Compound & System & Theory & Remark & Result \\
\hline
the gas-phase reaction WCl5 + C6H5OH → W(OC6H5)Cl4 + HCl & second reactant: a molecular model of a phenolic hydroxyl; surface modeled: an oxidised carbon mask, or a resist & transition-state theory with Eckart tunneling on PW6B95-D3(BJ)//ωB97X-D3(BJ) & not checked against measurements; strong spin-orbit coupling is left out & log10 rate constant (cm3 molecule-1 s-1, 100 °C, high-P limit) -16.5; log10 rate constant (cm3 molecule-1 s-1, 200 °C, high-P limit) -16.3; log10 rate constant (cm3 molecule-1 s-1, 300 °C, high-P limit) -16.1; log10 rate constant (cm3 molecule-1 s-1, 400 °C, high-P limit) -15.9 \\
the gas-phase reaction Si(CH3)3(OCH3) + Si(O)(OSiH3)3 → Si(CH2)(CH3)2(OCH3) + Si(OH)(OSiH3)3 & second reactant: a molecular model of a non-bridging oxygen, which is an Si-O radical; surface modeled: silica & transition-state theory with Eckart tunneling on ωB97M-V//ωB97X-D3(BJ) & not checked against measurements; overstated, as the saddle lies below the reactants & log10 rate constant (cm3 molecule-1 s-1, 100 °C, high-P limit) -15.0; log10 rate constant (cm3 molecule-1 s-1, 200 °C, high-P limit) -15.5; log10 rate constant (cm3 molecule-1 s-1, 300 °C, high-P limit) -15.9; log10 rate constant (cm3 molecule-1 s-1, 400 °C, high-P limit) -16.0 \\
gas-phase reaction HfI4 + SiH3NHSiH3 → Hf(N(SiH3)2)I3 + HI & second reactant: a molecular model of an imide bridge; surface modeled: silicon nitride & transition-state theory with Eckart tunneling on PW6B95-D3(BJ)//ωB97X-D3(BJ) & not checked against measurements; another of the model's groups binds in the highest saddle, which may lie too low & log10 rate constant (cm3 molecule-1 s-1, 100 °C, high-P limit) -22.9; log10 rate constant (cm3 molecule-1 s-1, 200 °C, high-P limit) -21.2; log10 rate constant (cm3 molecule-1 s-1, 300 °C, high-P limit) -20.1; log10 rate constant (cm3 molecule-1 s-1, 400 °C, high-P limit) -19.3 \\
the gas-phase reaction Hf(CH3O)3Cp + SiF(OH)(OSiH3)2 → Hf(OSiF(OSiH3)2)(CH3O)2Cp + CH3OH & second reactant: a molecular model of a silanol beside a fluoride; surface modeled: silica & transition-state theory with Eckart tunneling on r2SCAN-D4//ωB97X-D3(BJ) & not checked against measurements; overstated, as the saddle lies below the reactants & log10 rate constant (cm3 molecule-1 s-1, 100 °C, high-P limit) -12.6; log10 rate constant (cm3 molecule-1 s-1, 200 °C, high-P limit) -13.9; log10 rate constant (cm3 molecule-1 s-1, 300 °C, high-P limit) -14.7; log10 rate constant (cm3 molecule-1 s-1, 400 °C, high-P limit) -15.2 \\
oxidative addition reaction PtCl2(CO) + SiH4 → PtH(SiH3)Cl2(CO) in the gas phase & - & transition-state theory with Eckart tunneling on PW6B95-D3(BJ)//ωB97X-D3(BJ) & the same calculation in ωB97M-V missed its lab check on rates; in ωB97M-V at 300 °C it's limited by collisions, so only an upper bound; part of the path wasn't followed, so the barrier may be higher; overstated, as the saddle lies below the reactants; may be far slower at low pressure & log10 rate constant (cm3 molecule-1 s-1, 100 °C, high-P limit) -9.4; log10 rate constant (cm3 molecule-1 s-1, 200 °C, high-P limit) -9.3; log10 rate constant (cm3 molecule-1 s-1, 300 °C, high-P limit) -9.3; log10 rate constant (cm3 molecule-1 s-1, 400 °C, high-P limit) -9.3 \\
gas-phase addition MoO2(acac)2 + H2O → MoO(acac)2(OH)2 & acac: acetylacetonate & transition-state theory with Eckart tunneling on ωB97M-V//ωB97X-D3(BJ) & not checked against measurements; may be far slower at low pressure & log10 rate constant (cm3 molecule-1 s-1, 100 °C, high-P limit) -29.9; log10 rate constant (cm3 molecule-1 s-1, 200 °C, high-P limit) -26.7; log10 rate constant (cm3 molecule-1 s-1, 300 °C, high-P limit) -24.5; log10 rate constant (cm3 molecule-1 s-1, 400 °C, high-P limit) -22.9 \\
gas-phase protolysis Ni(CH2CHCH2)Cp + HI → NiCpI + CH3CHCH2 & - & transition-state theory with Eckart tunneling on PBE0-D3(BJ)//ωB97X-D3(BJ) & the same calculation in ωB97M-V missed its lab check on rates; needs a change of spin, so may be far slower & log10 of the high-pressure rate constant k_∞ (cm³ molecule⁻¹ s⁻¹) on the triplet potential energy surface at T = 100 °C -19.8; log10 of the high-pressure rate constant k_∞ (cm³ molecule⁻¹ s⁻¹) on the triplet potential energy surface at T = 200 °C -18.0; log10 of the high-pressure rate constant k_∞ (cm³ molecule⁻¹ s⁻¹) on the triplet potential energy surface at T = 300 °C -16.8; log10 of the high-pressure rate constant k_∞ (cm³ molecule⁻¹ s⁻¹) on the triplet potential energy surface at T = 400 °C -15.9 \\
gas-phase oxidative addition RhCp(CO) + H2O → RhHCp(OH)(CO) & - & transition-state theory with Eckart tunneling on PBE0-D3(BJ)//ωB97X-D3(BJ) & the same calculation in ωB97M-V missed its lab check on rates; may be far slower at low pressure & log10 rate constant (cm3 molecule-1 s-1, 100 °C, high-P limit) -15.8; log10 rate constant (cm3 molecule-1 s-1, 200 °C, high-P limit) -15.4; log10 rate constant (cm3 molecule-1 s-1, 300 °C, high-P limit) -15.1; log10 rate constant (cm3 molecule-1 s-1, 400 °C, high-P limit) -14.9 \\
gas-phase reaction HfCpCl3 + SiH(OSiH3)3 → Hf(Si(OSiH3)3)Cl3 + CpH & second reactant: a molecular model of a hydride; surface modeled: silica & transition-state theory with Eckart tunneling on PBE0-D3(BJ)//ωB97X-D3(BJ) & not checked against measurements; another of the model's groups binds in the highest saddle, which may lie too low & log10 rate constant (cm3 molecule-1 s-1, 100 °C, high-P limit) -48.5; log10 rate constant (cm3 molecule-1 s-1, 200 °C, high-P limit) -41.8; log10 rate constant (cm3 molecule-1 s-1, 300 °C, high-P limit) -37.4; log10 rate constant (cm3 molecule-1 s-1, 400 °C, high-P limit) -34.2 \\
gas-phase ligand exchange SiH3N(CH3)2 + AlH3 → SiH4 + AlH2(N(CH3)2) & - & transition-state theory with Eckart tunneling on r2SCAN-D4//ωB97X-D3(BJ) & not checked against measurements; overstated, as the saddle lies below the reactants & log10 rate constant (cm3 molecule-1 s-1, 100 °C, high-P limit) -9.3; log10 rate constant (cm3 molecule-1 s-1, 200 °C, high-P limit) -9.4; log10 rate constant (cm3 molecule-1 s-1, 300 °C, high-P limit) -9.8; log10 rate constant (cm3 molecule-1 s-1, 400 °C, high-P limit) -10.3 \\
gas-phase abstraction Ir(MeCp)(cod) + H → Ir(cyclo[C(CH2)CHCHCHCH])(cod) + H2 & cod: 1,5-cyclooctadiene & transition-state theory with Eckart tunneling on r2SCAN-D4//ωB97X-D3(BJ) & not checked against measurements & log10 rate constant (cm3 molecule-1 s-1, 100 °C, high-P limit) -11.2; log10 rate constant (cm3 molecule-1 s-1, 200 °C, high-P limit) -11.1; log10 rate constant (cm3 molecule-1 s-1, 300 °C, high-P limit) -11.1; log10 rate constant (cm3 molecule-1 s-1, 400 °C, high-P limit) -11.0 \\
gas-phase abstraction WH2Cp2 + H → WHCp2 + H2 & - & transition-state theory with Eckart tunneling on ωB97M-V//ωB97X-D3(BJ) & not checked against measurements; in ωB97M-V at 300 °C it's limited by collisions, so only an upper bound; overstated, as the saddle lies below the reactants; strong spin-orbit coupling is left out & log10 rate constant (cm3 molecule-1 s-1, 100 °C, high-P limit) -8.7; log10 rate constant (cm3 molecule-1 s-1, 200 °C, high-P limit) -8.6; log10 rate constant (cm3 molecule-1 s-1, 300 °C, high-P limit) -8.6; log10 rate constant (cm3 molecule-1 s-1, 400 °C, high-P limit) -8.5 \\
gas-phase ligand exchange MoH2Cp2 + AlCl3 → MoHCp2Cl + AlHCl2 & - & transition-state theory with Eckart tunneling on PW6B95-D3(BJ)//ωB97X-D3(BJ) & not checked against measurements; the pair may be trapped as a complex & log10 rate constant (cm3 molecule-1 s-1, 100 °C, high-P limit) -20.2; log10 rate constant (cm3 molecule-1 s-1, 200 °C, high-P limit) -17.8; log10 rate constant (cm3 molecule-1 s-1, 300 °C, high-P limit) -16.7; log10 rate constant (cm3 molecule-1 s-1, 400 °C, high-P limit) -16.4 \\
gas-phase protolysis Ir(MeCp)(cod) + HCl → Ir(cod)Cl + MeCpH & MeCpH: 1-methylcyclopentadiene, cod: 1,5-cyclooctadiene & transition-state theory with Eckart tunneling on PBE0-D3(BJ)//ωB97X-D3(BJ) & the same calculation in ωB97M-V missed its lab check on rates & log10 rate constant (cm3 molecule-1 s-1, 100 °C, high-P limit) -26.5; log10 rate constant (cm3 molecule-1 s-1, 200 °C, high-P limit) -23.8; log10 rate constant (cm3 molecule-1 s-1, 300 °C, high-P limit) -22.0; log10 rate constant (cm3 molecule-1 s-1, 400 °C, high-P limit) -20.8 \\
gas-phase silylation Ta((CH3)3CN)(N(CH3)2)3 + Si2H6 → Ta((CH3)3CN)(N(CH3)2)2(SiH3) + SiH3N(CH3)2 & - & transition-state theory with Eckart tunneling on PW6B95-D3(BJ)//ωB97X-D3(BJ) & not checked against measurements & log10 rate constant (cm3 molecule-1 s-1, 100 °C, high-P limit) -22.4; log10 rate constant (cm3 molecule-1 s-1, 200 °C, high-P limit) -21.1; log10 rate constant (cm3 molecule-1 s-1, 300 °C, high-P limit) -20.2; log10 rate constant (cm3 molecule-1 s-1, 400 °C, high-P limit) -19.5 \\
gas-phase reaction HfI4 + Si(OH)(NH2)3 → Hf(OSi(NH2)3)I3 + HI & second reactant: a molecular model of a silanol on nitride; surface modeled: silicon nitride & transition-state theory with Eckart tunneling on ωB97M-V//ωB97X-D3(BJ) & not checked against measurements; another of the model's groups binds in the highest saddle, which may lie too low; overstated, as the saddle lies below the reactants & log10 rate constant (cm3 molecule-1 s-1, 100 °C, high-P limit) -9.7; log10 rate constant (cm3 molecule-1 s-1, 200 °C, high-P limit) -10.7; log10 rate constant (cm3 molecule-1 s-1, 300 °C, high-P limit) -11.6; log10 rate constant (cm3 molecule-1 s-1, 400 °C, high-P limit) -12.3 \\
gas-phase reaction Hf(CH3)2Cp2 + Si(OH)(CH3)(OSiH3)2 → Hf(OSi(CH3)(OSiH3)2)(CH3)2Cp + CpH & second reactant: a molecular model of a silanol beside a methyl; surface modeled: a low-k organosilicate & transition-state theory with Eckart tunneling on ωB97M-V//ωB97X-D3(BJ) & not checked against measurements; part of the path wasn't followed, so the barrier may be higher & log10 rate constant (cm3 molecule-1 s-1, 100 °C, high-P limit) -24.8; log10 rate constant (cm3 molecule-1 s-1, 200 °C, high-P limit) -23.3; log10 rate constant (cm3 molecule-1 s-1, 300 °C, high-P limit) -22.2; log10 rate constant (cm3 molecule-1 s-1, 400 °C, high-P limit) -21.5 \\
the gas-phase protolysis AlCl3 + HCOOH → Al(HCOO)Cl2 + HCl & - & transition-state theory with Eckart tunneling on ωB97M-V//ωB97X-D3(BJ) & this method missed its lab check on rates; overstated, as the saddle lies below the reactants & log10 rate constant (cm3 molecule-1 s-1, 100 °C, high-P limit) -10.1; log10 rate constant (cm3 molecule-1 s-1, 200 °C, high-P limit) -10.8; log10 rate constant (cm3 molecule-1 s-1, 300 °C, high-P limit) -11.3; log10 rate constant (cm3 molecule-1 s-1, 400 °C, high-P limit) -11.6 \\
gas-phase reaction Ru(chd)(CO)2 + Si(OH)(NH2)3 → RuH(OSi(NH2)3)(chd)(CO)2 & second reactant: a molecular model of a silanol on nitride; surface modeled: silicon nitride; chd: 1,3-cyclohexadiene & transition-state theory with Eckart tunneling on PW6B95-D3(BJ)//ωB97X-D3(BJ) & not checked against measurements; part of the path wasn't followed, so the barrier may be higher & log10 rate constant (cm3 molecule-1 s-1, 100 °C, high-P limit) -28.7; log10 rate constant (cm3 molecule-1 s-1, 200 °C, high-P limit) -26.2; log10 rate constant (cm3 molecule-1 s-1, 300 °C, high-P limit) -24.5; log10 rate constant (cm3 molecule-1 s-1, 400 °C, high-P limit) -23.2 \\
gas-phase reaction NbBr5 + HCl → NbBr4Cl + HBr & - & transition-state theory with Eckart tunneling on ωB97M-V//ωB97X-D3(BJ) & this method missed its lab check on rates & log10 rate constant (cm3 molecule-1 s-1, 100 °C, high-P limit) -16.8; log10 rate constant (cm3 molecule-1 s-1, 200 °C, high-P limit) -16.0; log10 rate constant (cm3 molecule-1 s-1, 300 °C, high-P limit) -15.5; log10 rate constant (cm3 molecule-1 s-1, 400 °C, high-P limit) -15.1 \\
gas-phase reaction SiCl(CH3)3 + B(OH)(OSiH3)2 → Si(CH3)3(OB(OSiH3)2) + HCl & second reactant: a molecular model of boron's hydroxyl; surface modeled: silica & transition-state theory with Eckart tunneling on PW6B95-D3(BJ)//ωB97X-D3(BJ) & not checked against measurements & log10 rate constant (cm3 molecule-1 s-1, 100 °C, high-P limit) -32.4; log10 rate constant (cm3 molecule-1 s-1, 200 °C, high-P limit) -28.8; log10 rate constant (cm3 molecule-1 s-1, 300 °C, high-P limit) -26.5; log10 rate constant (cm3 molecule-1 s-1, 400 °C, high-P limit) -24.8 \\
gas-phase reaction WF6 + SiH3OH → W(OSiH3)F5 + HF & second reactant: a molecular model of a lone silanol, in its smallest model; surface modeled: silica & transition-state theory with Eckart tunneling on PBE0-D3(BJ)//ωB97X-D3(BJ) & not checked against measurements & log10 rate constant (cm3 molecule-1 s-1, 100 °C, high-P limit) -22.7; log10 rate constant (cm3 molecule-1 s-1, 200 °C, high-P limit) -21.0; log10 rate constant (cm3 molecule-1 s-1, 300 °C, high-P limit) -19.8; log10 rate constant (cm3 molecule-1 s-1, 400 °C, high-P limit) -19.0 \\
the gas-phase reaction RuO4 + HOSiH2OSiH2OH → RuO3(OSiH2OSiH2OH)(OH) & second reactant: a molecular model of a pair of neighbouring silanols; surface modeled: silica & transition-state theory with Eckart tunneling on r2SCAN-D4//ωB97X-D3(BJ) & not checked against measurements; a proton relay through the neighboring OH wasn't searched, and can be far lower & log10 rate constant (cm3 molecule-1 s-1, 100 °C, high-P limit) -27.8; log10 rate constant (cm3 molecule-1 s-1, 200 °C, high-P limit) -25.2; log10 rate constant (cm3 molecule-1 s-1, 300 °C, high-P limit) -23.4; log10 rate constant (cm3 molecule-1 s-1, 400 °C, high-P limit) -22.2 \\
gas-phase ligand exchange Ir(acac)(CO)2 + AlH3 → IrH(CO)2 + AlH2(acac) & acac: acetylacetonate & transition-state theory with Eckart tunneling on r2SCAN-D4//ωB97X-D3(BJ) & not checked against measurements; in ωB97M-V at 300 °C it's limited by collisions, so only an upper bound; part of the path wasn't followed, so the barrier may be higher; overstated, as the saddle lies below the reactants & log10 rate constant (cm3 molecule-1 s-1, 100 °C, high-P limit) -9.4; log10 rate constant (cm3 molecule-1 s-1, 200 °C, high-P limit) -9.3; log10 rate constant (cm3 molecule-1 s-1, 300 °C, high-P limit) -9.4; log10 rate constant (cm3 molecule-1 s-1, 400 °C, high-P limit) -9.7 \\